Simulation summary

amorphous MoO3 with 4.1 OH per nm² (a model of molybdenum's native oxide), carrying the product of Mo(MeCp)(CO)2(NO) → Mo(MeCp)(CO)(NO)* + CO, reaction Mo(MeCp)(CO)(NO)* + H2 → MoH(CO)(NO)* + MeCpH, supercell area 1.46 nm², p_gas = 10 Pa by transition-state theory on r2SCAN+rVV10 (remark: not checked against measurements; a higher saddle may lie on the way; a lower path may exist; a spin crossing wasn't calculated; its electronic state is in doubt; one patch of a glass that a learned potential made; the precursor's own reaction is doubtful) -> log10 of the net rate per site in s⁻¹, ignoring competing reactions (150 °C) -15.2, log10 of the net rate per site in s⁻¹, ignoring competing reactions (250 °C) -11.7, log10 of the net rate per site in s⁻¹, ignoring competing reactions (350 °C) -9.3, log10 of the net rate per site in s⁻¹, ignoring competing reactions (450 °C) -7.5